DFT results

Compound, Case, Theory, Remark, Result
extra O atom at an interstitial site near the amorphous Al2O3/amorphous InGaZnO4 interface, "2.3 Å inside a-InGaZnO4 from interface 1, coordinated by 2 O (q = +2) or by 2 Ga and 1 Zn (q = -2)", hybrid DFT (HSE06), one site in one model; the glass itself may hold the carrier; includes a wider rearrangement of the stack; the defect moves or rebonds away from this site; not converged with the cell's size; this method missed its lab check, "ε(0/-2) − E_VBM, a-InGaZnO4 1.72 eV; trap depth below the conduction band of amorphous InGaZnO4, 0/-2 transition 0.90 eV; ε(0/-2) − E_VBM, a-Al2O3 1.31 eV; trap depth below the conduction band of amorphous Al2O3, 0/-2 transition 4.13 eV"
O vacancy with 2 N replacing 2 neighboring O near the a-SiO2/a-InGaZnO4 interface (model 2), 1.3 Å from interface 2 on the amorphous InGaZnO4 side, HISS, one site in one model; the same calculation in HSE06 missed its lab check, "ε(+2/0) − E_VBM, a-InGaZnO4 1.94 eV"